Within r2SCAN on r2SCAN+rVV10 geometries, a surface Ir atom (bonded to 9 Ir, and to Zr of the adsorbate; level with the adsorbate-free surface's top heavy atom) beside intact adsorbed ZrCl4 on pristine iridium (111) substrate (0.98 nm⁻² coverage) is found to have a Q_Bader of Ir (ground state) of -0.43 e and a Bader charge of Ir with the core hole (hole charge included) of -0.55 e.